Calculated properties

We ran PBEsol+DMFT on the (101) Pt₂Ni₃ surface (I4/mmm) (7.9 Å thin film) and found that its calculated energy gap is 0.00 eV.
We ran HISS on a free-standing 2D crystal of Hf₅S₇Se₃ (Cm) (1 layer thick) and found that its calculated energy gap is 2.07 eV.
When the (101) Hg₂SiTe₄ surface (I-42m) (5.6 Å thin film) is calculated with HISS, the calculated energy gap is 2.52 eV.
When In₂SbBi (I-42d) is calculated with HSE06, the calculated energy gap is 0.00 eV.
We ran r²SCAN on Rb₂PdSSe (Cm) and found that its calculated energy gap is 1.20 eV.
We ran HSE06 on the (110) SiSn surface (P4₃22) (H-terminated 8.5 Å slab) and found that its calculated energy gap is 1.51 eV.
We ran HSE06 on the (110) ScZr₃Cu₄ surface (P4/mmm) (6.8 Å thin film) and found that its calculated energy gap is 0.00 eV.
We ran HSE06 on Rb₂TeO₂F₄ (C2/m) and found that its calculated energy gap is 5.22 eV.
When the (110) TaWMo₂ surface (P4/mmm) (4.5 Å thin film) is calculated with PBEsol, the calculated energy gap is 0.00 eV.
When PtPdSe2S2 (C2/m) is calculated with HSE06+D3(BJ), the calculated energy gap is 0.61 eV.
We ran PBEsol+DMFT on the (010) IrPdSi₂ surface (Pmc2₁) (12.1 Å thin film) and found that its calculated energy gap is 0.00 eV.
When the (001) Ti₄Mo₃ surface (C2/m) (10.4 Å thin film) is calculated with r²SCAN, the calculated energy gap is 0.00 eV.
We ran PBEsol on the (001) FeB-type ZrGe surface (8.1 Å thin film) and found that its calculated energy gap is 0.00 eV. Experiment gives bulk ZrGe (Pnma) a band gap of 0 eV (metallic, no gap).
When the (100) surface of NaAcPb2S4 (I4/mmm) (11.8 Å film) is calculated with HSEsol, the calculated energy gap is 2.23 eV.
When the (010) PbSnSSe surface (P2₁/m) (8.4 Å thin film) is calculated with PBEsol, the calculated energy gap is 1.09 eV.
When the (001) surface of Mg5Pt6In (Immm) (6.3 Å film) is calculated with PBEsol, the calculated energy gap is 0.00 eV.
We ran sX-LDA on Ba₂SrIrO₆ (C2/m) and found that its calculated energy gap is 1.43 eV.
When TiPt₅ (Cmmm) is calculated with TM, the calculated energy gap is 0.00 eV.
When the (100) MgLaRhSi₂ surface (I-4m2) (10.3 Å thin film) is calculated with HSE06, the calculated energy gap is 0.00 eV.
We ran HSE06 on the (11-20) SnGe₃S₂Se₂ surface (R3m) (9.8 Å thin film) and found that its calculated energy gap is 0.87 eV.
We ran mBEEF on a (001) slab of Au₃Ag₆In₂ (with a thickness of about 10 Å, orientation given in the ordered crystal's own axes) and found that its calculated energy gap is 0.00 eV.
We ran HSEsol on the (010) V₂Ti₂O₇ surface (P-1) (5.0 Å thin film) and found that its calculated energy gap is 2.65 eV.
We ran N12-SX on LiScAuAl (F-43m) and found that its calculated energy gap is 0.74 eV.
We ran HSE06 on La₂YIn₃Se₆ (C2/m) and found that its calculated energy gap is 1.51 eV.